Calculated properties

Cd3HgS2Te2 in R3m, P substituting for Te (next to 1 Cd and 3 Hg), 1 in 8 by r2SCAN+D3(BJ) (remark: doubtful: it includes the strain energy of another functional's geometry) => ΔE_sub 0.9 eV